S for Si in the film (site 8, with 5 Ti and 4 Si as neighbours) at a contact of amorphous Ti0.50Si0.50 on Si, wide sample 10 by r2SCAN (VASP, relaxed) -> segregation energy with respect to a bulk site -1.55 eV, change in n-type Schottky barrier height 0.005 eV, volume increase due to the dopant 1.17 Å³
O–Si⁴⁺–O hop of lithium around site 21 (∠Si–O–Si = 135° and 130°) in model D of a thick Si(001)–SiO₂ interface with a net charge of +1 by r2SCAN (CP2K, relaxed, mesh: 1, repeats: 2x1x1) -> formation energy (references: atom in bulk crystalline Si, host with the same charge) -2.58 eV
Σ9(221) GB in iridium containing a monovacancy at the large-volume site by HSE06 (our DFT code, on a learned potential's structure, coarse mesh) -> GB segregation energy E_seg per defect -1.57 eV, grain boundary excess energy 1.68 J m-2
Σ5(210) CSL boundary in Rh decorated with C at interstice no. 1 by r²SCAN -> GB segregation energy E_seg per defect -0.33 eV, grain boundary excess energy 1.15 J m-2, excess volume per unit area 0.545 Å
+2.3%-strained Ag(1 ML)/Ir(111) surface with adsorbed oxygen by the mean of r2SCAN and BEEF-vdW -> energy of adsorption of oxygen at 1/4 ML surface coverage -0.27 eV, energy of surface–subsurface layer interchange in the presence of chemisorbed O -0.21 eV/atom
S for Ge in plane 5 (site 8, with 1 Ge and 3 Si as neighbours) at a contact of amorphous Ti0.50(Si,Ge)0.50 on Si0.5Ge0.5, wide sample 3 by HSE06+SOC -> segregation energy with respect to a bulk site -0.7 eV, change in n-type Schottky barrier height -0.655 eV
P hopping along Si⁰-Si³⁺-O at a Si(111)/SiO2 interface, model A (entry 30: Si-Si 2.39 Å, Si-O-Si 136°) at -3.1% strain by HSE06 -> formation energy with respect to the atom in crystalline silicon 1.63 eV
Mo Σ5(310) GB with a vacancy at its small-volume site by HSE06 (our DFT code, on a learned potential's structure, coarse mesh) -> GB segregation energy E_seg per defect -3.38 eV, grain boundary excess energy 2.10 J m-2
CF2 leaving (H3C)3Si-CF3 by CCSD(T) at the basis limit -> energy barrier 1.706 eV, ΔE_rxn 0.726 eV
P for Si in plane 2 (site 1, with 4 Si as neighbours) at a contact of amorphous Hf0.50Si0.50 on Si, sample 4 by r²SCAN -> volume increase due to the dopant 0.459 Å³, energy change remaining after removal of the dopant 0.00034 eV, absolute residual ΔV after dopant removal 0.11 Å³
O/Fe(110) adsorption system by r2SCAN (VASP, four layers) -> energy of adsorption of oxygen at 1/4 ML surface coverage -3.67 eV
oxygen diffusion via Si⁰–Si²⁺–O in Si(001)/SiO₂ interface model B (entry 35, d(Si–Si) = 2.42 Å, ∠Si–O–Si = 145°) for charge q = +1 by r2SCAN (VASP, on a learned potential's structure, mesh: 2) -> migration barrier 6.32 eV
Al substituting for Si in plane 2 (site 2, 4 Si neighbors) at the a-Ti₀.₃₃Si₀.₆₇/Si interface, sample 4 by a tunnelling model on HSE06+SOC -> log10 of the specific contact resistivity in Ω·cm² -9.20
Σ9(114) GB in Cu (model 2) by PET-MAD (a learned potential, grain ang: 20, relaxed ang: 15) -> grain boundary excess energy 0.729 J m-2, excess volume per unit area 0.255 Å
(101̄2) GB in Ru with O inserted in interstice 1 by r2SCAN (our DFT code, on a learned potential's structure) -> area-specific resistance (ASR) 0.713 fΩ m²
reaction HF + (H₃SiO)₃Si–OSiH₃ → products by CCSD(T) at the basis limit -> energy barrier 0.874 eV, ΔE_rxn -0.152 eV
P hopping along Si³⁺-NH(for O)-Si⁴⁺ at a rough Si(001)/SiO2 interface (across 5: Si-O-Si 129°) by HSE06 -> migration barrier 0.99 eV
B substituting for Si in the amorphous Ti₀.₅₀(Si,Ge)0.50 film of a contact to Si₀.₅Ge₀.₅ (sample 4, site 1, 4 Ti and 3 Si neighbors) by a tunnelling model on HSE06+SOC -> log10 of the specific contact resistivity in Ω·cm² -8.78
intergranular boundary parallel to (112̄1) in Ru by r2SCAN (our DFT code, on a learned potential's structure, cutoff ev: 550, lead ang: 30, mesh ang: 32, transmission mesh ang: 200) -> area-specific resistance (ASR) 0.411 fΩ m²
C-doped Mo Σ5(310) grain boundary (interstitial site 1, 2× cell) by r²SCAN -> GB segregation energy E_seg per defect -2.54 eV, grain boundary excess energy 0.54 J m-2, excess volume per unit area 0.351 Å, area-specific resistance (ASR) 1.007 fΩ m²
As hopping along O-Si⁴⁺-O at a Si(110)/SiO2 interface, model C (around 5: Si-O-Si 129° and 154°) at +2.4% strain by HSE06 (VASP, on a learned potential's structure, spin orbit: False) -> energy difference for the hop (final minus initial) -0.370 eV
Cu Σ9(114) GB with O substituted at the compressed site by LDA (CP2K, on a learned potential's structure, grid ry: 600, mesh ang: 28, transmission mesh ang: 130) -> area-specific resistance (ASR) 0.501 fΩ m²
O₂ on (111)-oriented platinum strained by +2%, with an oxygen adlayer of 3/4 monolayer by the mean of r2SCAN and BEEF-vdW -> O₂ dissociation barrier 1.52 eV, dissociative chemisorption energy ΔE_diss of O₂ 1.05 eV, work function before O₂ adsorption 6.50 eV
Sn substituting for Si in plane 3 (site 1, 4 Si neighbors) at the a-Mo₀.₃₃Si₀.₆₇/Si interface, sample 3 by r2SCAN (VASP, relaxed, force limit: 0.01, spin orbit: False) -> segregation energy with respect to a bulk site 0.15 eV, change in n-type Schottky barrier height -0.091 eV, volume increase due to the dopant 5.97 Å³
oxygen adsorbed on Ni(111) after dosing 106 L O₂ at 400 K by r2SCAN (VASP) -> incremental adsorption energy per atom for the last O atoms -1.40 eV, mean Ead of atomic oxygen -2.18 eV
loss of CO from (H₃C)₃Si–OCF by MP2 (Psi4, basis: jun-cc-pV(Q+d)Z) -> ΔE_rxn -2.412 eV
O2 on Ta(110), with oxygen at 1/2 ML by the mean of r2SCAN and BEEF-vdW -> O₂ dissociation barrier 0.00 eV, dissociative chemisorption energy ΔE_diss of O₂ -8.49 eV, work function before O₂ adsorption 4.95 eV
a Σ27(115) grain boundary in Cu with S for its tight atom by r²SCAN -> GB segregation energy E_seg per defect -0.5 eV, grain boundary excess energy 0.32 J m-2, excess volume per unit area 1.33 Å, area-specific resistance (ASR) 0.751 fΩ m²
Ru (213̄0) grain boundary with substitutional S at the loose site by r²SCAN -> excess volume per unit area 0.889 Å, area-specific resistance (ASR) 0.95 fΩ m²
oxygen on Pd(111), after 30 L of O2 at 200 K by the mean of r2SCAN and BEEF-vdW -> incremental adsorption energy per atom for the last O atoms -1.39 eV, mean Ead of atomic oxygen -1.38 eV
Si hopping along Si¹⁺-O-Si³⁺ at a Si(110)/SiO2 interface, model C (across 29: Si-O-Si 144°) at +3.2% strain by HSE06 (VASP, on relaxed structures, arrangements: 3, force limit: 0.02, test path: True) -> migration barrier 2.23 eV
σ-bond insertion of Ga(CH₃) into H₃Si–Br by CCSD(T) at the basis limit -> barrier to insertion 33.97 kJ/mol, ΔrE -126.40 kJ/mol